First-principles data

With DFT-LDA, we obtain for Al2B3P4Sb (R3m) a lowest optical-branch frequency at the BZ center (negative for an imaginary mode) of 77.49 cm⁻¹.
Calculations on Mg2O6SrTe (R-3) (at 7.5 GPa) with DD-RSH-CAM yield a theoretical Eg of 7.5 eV.
With HSE, we obtain for Ba2Ca2Zn2Bi3As (Cm) (remark: doubtful: it includes the strain energy of another functional's geometry) a mixing energy relative to BaCaZnBi2 and BaCaZnAs2 in the Cmc21 structure of 26.7 meV atom⁻¹.
Calculations on CuGa3As2Te2 (P-4m2) with PET-OMat-S+D3(BJ) (machine-learned potential) yield a lowest optical-branch frequency at the BZ center (negative for an imaginary mode) of 48.20 cm⁻¹.
Calculations on BGa4P5 (R3m) with DD-RSH-CAM yield a theoretical direct gap Eg,dir of 1.435 eV.
With mTASK, we obtain for Be2CdCsO4Rb (Cm) (remark: doubtful) a mh* (harmonic average over directions) of 2.846 m_0.
Calculations on Cd2HgZnSe4 (Pmm2) with PBEsol+D3(BJ) yield a me* of 0.04 m_0.
With HSE, we obtain for Ba2ZnCdSn2 (C2/m) a theoretical Eg of 0.0 eV.